Calculated properties

monoclinic zirconia, H–Si complex (H_i–Si_Zr), charge 0, spin 1/2, about C1 symmetry, nucleus: Zr with 7 O at 2.04 to 2.27 Å, 3.37 Å from the atom with the most spin by HSE06 (remark: this charge is never the stable one; the isotropic part is numerically unsure by about 3 MHz; the isotropic part lacks core polarization) → isotropic ⁹¹Zr HFCC -7.01 MHz
HfZrO4 (space group Pc), Pt on Hf's site, polar orthorhombic phase, Hf and Zr in alternate (001) planes, charge -1, spin 1/2, about C1 symmetry, nucleus: Zr with 7 O at 2.03 to 2.28 Å, 3.22 Å from the atom with the most spin by DD-PBE0 on HSE06 geometries (remark: hardly checked against measurements for such a metal; the isotropic part is numerically unsure by about 3 MHz; the isotropic part lacks core polarization) → isotropic ⁹¹Zr HFCC 3.06 MHz